DFT results

MgZr8 (I4/mmm)
functional: GGA-PBEsol
magnetization M: 0.00 μB/atom

Pd3Al2 (I4/mmm), (105) surface
functional: r²SCAN
WF: 4.81 eV

MoCo3 (P-6m2), (20-23) surface
functional: r²SCAN
surface formation energy: 2.22 J m⁻²

LuNiO3 (P21/c)
functional: r2SCAN+U with the gap of HSE06, with independent particles
imaginary refractive index k of the film at 193 nm: 0.54
thin-film refractive index (n) at λ = 193 nm: 1.80

Ca2IrPdP2 (Pmc21)
functional: the Boltzmann equation for a metal (on r2SCAN's electron-phonon coupling, with PBEsol's spin-orbit correction)
conduction-electron mean free path at 300 K calculated with r2SCAN plus any correction for spin-orbit interaction: 2.3 nm
phonon contribution to the electrical resistivity at 300 K at the r2SCAN level, with any spin-orbit coupling (SOC) correction included: 128.21 micro-ohm cm
r2SCAN resistivity of a square wire of width 8 nm at 300 K, including any spin-orbit correction: 98.0 micro-ohm cm
electron transport relaxation time τtr at 300 K (Drude model, r2SCAN, incl. any SOC correction): 6.7 fs
maximum-to-minimum directional resistivity ratio from r2SCAN with any spin-orbit coupling correction: 2.42
lowest principal value of ρe-ph at 300 K from r2SCAN with any correction for spin-orbit interaction: 81.31 micro-ohm cm

Ca5ZnO6 (C2/m)
functional: r²SCAN
theoretical density: 3.83 g/cm^3
formation energy with respect to competing phases: 58 meV atom⁻¹
E_coh: 5.31 eV per atom

hexagonal MnNiGe (P63/mmc)
functional: r²SCAN
attenuation length at a wavelength of 30.4 nm from time-dependent DFT: 25.3 nm
attenuation length at a wavelength of 58.4 nm from time-dependent DFT: 11.3 nm
TD-DFT reflectivity R at λ = 30.4 nm: 0.38 %
TD-DFT reflectivity R at λ = 58.4 nm: 13.4 %

HfTe4Cl6 (P-1)
functional: rev-vdW-DF2
theoretical density: 4.46 g/cm^3
formation energy with respect to competing phases: 6 meV atom⁻¹

Ag2Al2SeS3 (C2)
functional: HSE06, on the structure from r2SCAN, of the electrons alone, at long wavelengths
HSE06 birefringence: 0.076
n (HSE06): 2.285

SrGeSe2 (Pmc21)
functional: r²SCAN
volume: 26.4 Å³ per atom

VMo2O6 (P42/mnm)
functional: r2SCAN+U, with independent particles
imaginary refractive index k of the film at 193 nm: 1.26
thin-film refractive index (n) at λ = 193 nm: 2.13

Y3Cu2In3 (P-62m)
functional: r²SCAN
theoretical density: 6.68 g/cm^3
formation energy with respect to competing phases: 49 meV atom⁻¹
E_coh: 3.90 eV per atom
total DOS at the Fermi energy: 0.52 per eV per atom

CaGd2Te4 (P2/m)
functional: Boltzmann equation in r2SCAN
off-diagonal fraction κOD/κL at 300 K (BTE, r2SCAN): 2.95 %
average frequency-normalised phonon linewidth at 300 K (Boltzmann transport, r2SCAN): 1.30 %

SiS2 (Fdd2), gap: HSE06, wavelength: 589, thickness: 500
functional: r2SCAN with independent particles and HSE06's gap
polarization-dependent absorption edge shift: 0.04 eV
abs. coeff. (589 nm): 0.00 per μm
photovoltaic efficiency limit for an absorber thickness of 500 nm: 0.0 %
IPA optical dielectric constant: 4.83
νd: 23.1

ZrTaOs (P4/nmm)
functional: r²SCAN
shear modulus G: 100 GPa
Young modulus: 257 GPa

ZnSiO3 (Pbca)
functional: r2SCANh
low-frequency dielectric constant: 8.1